Computed values

At the MACE-MPA-0 (machine-learned potential) level, Hf₅VPd₄ (space group Cmmm, no. 65) (remark: doubtful: the cell and its end members may not have kept one structure) shows a mixing enthalpy with respect to I4/mmm V₃Pd₂ and I4/mmm Hf₃Pd₂ of -2.249 meV/atom.